DFT results

HSE06 on r²SCAN geometries predicts that an In atom (neighbours O at 2.08, 2.09, 2.13, 2.24, 2.38 and 2.64 Å; nearest metal Zn at 2.85 Å; 5.76 Å from the defect) at an O vacancy holding one H (charge 0; as H on metal; the missing O was bonded to 1 In, 1 Ga and 1 Zn; nearest metals Ga at 1.9 Å, Zn at 2.3 Å, In at 2.3 Å, Zn at 2.7 Å and In at 3.2 Å) in low-density amorphous structure of InGaZnO4 at 5.24 grams per cubic centimetre (remark: a learned potential made the glass; it may ionize in a larger cell; this form is never the stable one in HSE06) has a spin-up minus spin-down s-electron count in the atomic PAW sphere of 0.002 electrons, a p contribution to the atom's net spin in its projector augmented-wave (PAW) sphere of 0.000 electrons and a d-projected spin population within the atomic PAW sphere of 0.000 electrons.